Calculated properties

- monoclinic zirconium titanate (ZrTiO4) in P2/c, No. 13, (001) facet, slab thickness = 7.6 Å: DFT-PBEsol mean distance to the nearest neighbour 1.923 Å, distance between the film's outermost nuclei 6.067 Å, shortest distance between two atoms 1.794 Å
- wurtzite mercury sulfide(11-20) surface, slab thickness = 8.3 Å: rSCAN electron affinity 4.8 eV
- chalcopyrite lithium gallium telluride: MS2 (remark: doubtful: it includes the strain energy of another functional's geometry) energy of formation -0.7 eV per atom
- rhombohedral Sc2InAlN4(11-20) surface in R-3m, No. 166, slab thickness = 6.3 Å: DFT-r2SCAN ionization potential 4.3 eV
- Zn2Al3, (010) film, about 14 Å thick ({110} on the underlying cubic axes), with In for the outermost Al: DFT-PBEsol (remark: doubtful) density of states within about 0.2 eV of the Fermi level 0.388 states/eV per atom
- O3-potassium chromium disulfide(11-20) surface, slab thickness = 3.6 Å: DFT-r2SCAN work function 3.4 eV
- Cd4I3Br3Cl2, sheet: DFT (LDA) calculated band gap 2.5 eV
- rhombohedral Al2PSb(11-20) surface in R3m, No. 160, slab thickness = 8.2 Å: DFT-r2SCAN electron affinity 4.2 eV
- ZrTiN2 in P4/mmm, neutral N vacancy (next to 4 Ti and 2 Zr), 32-atom cell, from the pure elements: DFT-PBE defect formation energy 2.5 eV
- cubic Ta3SiC4 in P-43m, No. 215: DFT-PBEsol density of states within about 0.4 eV of the Fermi level 0.539 states/eV per atom
- trigonal Hf2SSe2Te in P3m1, No. 156, point defect Br_Te, 11.1% Br substitution: PBE+D3(BJ) (remark: doubtful) density of states within about 0.4 eV of the Fermi level 0.193 states/eV per atom
- trigonal Na2AgCu3Cl6 in P31m, No. 157: PBE+D4 (remark: doubtful: it includes the strain energy of another functional's geometry) energy of formation -0.8 eV per atom
- monoclinic In5AlN4As2 in Cm, No. 8: AM05 calculated gap between filled and empty levels 0.048 eV
- Si3GeSn2 in P3m1: DFT-PBE density of states within about 0.4 eV of the Fermi level 0.049 states/eV per atom
- Ti3Ni3CdSi2 in Amm2: DFT-PBEsol energy of formation -0.5 eV per atom
- L12 scandium trialuminide(111) surface, slab thickness = 9.4 Å: DFT-PBEsol work function 4.3 eV